compound  system  theory  remark  energy of the heaped or upright form less the flat-lying form [eV]
In_4/θ-TaN(0001)-Ta (clean surface, Ta-terminated)  unreacted with the surface  GGA-PBEsol  the same calculation in r2SCAN+rVV10 missed its lab check; a larger cell may hold a lower, longer shape  1.44
2-atom Ru cluster on β-Si$_{3}$N$_{4}$(10$\bar{1}$0) with 4.5 NH$_{2}$ and 4.5 NH per nm²  unreacted with the surface  GGA-PBEsol  the same calculation in r2SCAN+rVV10 missed its lab check; may include a change of the surface itself; a lower flat form between the capping groups may have been missed  0.04
cluster of 2 iridium atoms on a silanized, (101)-oriented α-cristobalite SiO$_{2}$ substrate with 2.4 trimethylsilyloxy and 2.4 OH groups per square nanometre  unreacted with the surface  rev-vdW-DF2  the same calculation in r2SCAN+rVV10 missed its lab check; may include a change of the surface itself; an atom lies within the surface; rests on an intact structure that is metastable against reacting with the surface  -0.06
gold cluster (n = 6) on a bare TiN(100) substrate  unreacted with the surface  r²SCAN+rVV10  this method missed its lab check; a larger cell may hold a lower, longer shape  0.74